Simulation summary

tantalum nitride TaN (P-62m), Ag diffusion by exchange with a vacancy, on Ta's site, paired with a vacancy of Ta; optB86b-vdW on r2SCAN geometries (remark: not checked against measurements; activation energies built on it missed their lab check); migration barrier Em (∥ [001]) 4.26 eV; upper limit on the migration energy for diffusion in all three dimensions 5.69 eV; highest saddle-point energy for solute jumps, relative to the most stable solute–vacancy pair 4.12 eV
intermetallic Ru2Al3 (I4/mmm), Sb diffusion by exchange with a vacancy, starting from Sb on Ru's site and a vacancy of Ru, whose lowest pair has Sb moved to Al's site; DFT-r2SCAN (remark: not checked against measurements; an upper bound; activation energies built on it missed their lab check); in-plane migration barrier, (001) plane 3.96 eV; highest saddle-point energy for solute jumps, relative to the most stable solute–vacancy pair 2.91 eV
intermetallic PtAl2 (Fm-3m), Mn diffusion by exchange with a vacancy, on Al's site, paired with a vacancy of Al; DFT-r2SCAN (remark: not checked against measurements; activation energies built on it missed their lab check); migration energy for three-dimensional diffusion 1.03 eV; highest saddle-point energy for solute jumps, relative to the most stable solute–vacancy pair 0.71 eV
niobium boride NbB2 (P6/mmm), Be diffusion by exchange with a vacancy, on Nb's site, paired with a vacancy of Nb; PBEsol on r2SCAN geometries (remark: not checked against measurements; activation energies built on it missed their lab check); in-plane migration barrier, (001) plane 5.40 eV; upper limit on the migration energy for diffusion in all three dimensions 7.16 eV; highest saddle-point energy for solute jumps, relative to the most stable solute–vacancy pair 5.40 eV
cubic ZnSe, interstitial Na diffusion, path: the lowest for long-range travel, charge +1; DFT-PBEsol (remark: not checked against measurements); migration barrier 0.90 eV; volume of migration, defined as +∂Em/∂p 5.9 Å^3; biaxial strain sensitivity of the activation energy for migration, (001) plane, tension positive -19 meV/%; smallest signed change in migration barrier per unit tensile strain over all orientations, uniaxial stress along [110] -32 meV/%; (∂Em/∂ε)_max over orientations, uniaxial stress along [110], tension positive 13 meV/%
VN (P-6m2), Sn migration by the interstitial mechanism; RPBE on r2SCAN geometries (remark: not checked against measurements); in-plane migration barrier, (001) plane 1.90 eV; dissolution energy of Sn at the rate-limiting saddle point (reference: bulk tin) 16.98 eV
titanium silicide TiSi2 (Cmcm), K diffusion by exchange with a vacancy, on Si's site, paired with a vacancy of Si, axes a < c < b; RPBE on r2SCAN geometries (remark: not checked against measurements; activation energies built on it missed their lab check); migration barrier Em (∥ [100]) 1.91 eV; upper-bound migration barrier for diffusion in the (010) plane 1.97 eV; upper limit on the migration energy for diffusion in all three dimensions 3.20 eV; highest saddle-point energy for solute jumps, relative to the most stable solute–vacancy pair 1.91 eV
nickel silicide NiSi2 (Fm-3m), Rh diffusion by exchange with a vacancy, on Ni's site, paired with a vacancy of Ni; PBEsol on r2SCAN geometries (remark: not checked against measurements; an upper bound; activation energies built on it missed their lab check); migration energy for three-dimensional diffusion 3.80 eV; highest saddle-point energy for solute jumps, relative to the most stable solute–vacancy pair 3.55 eV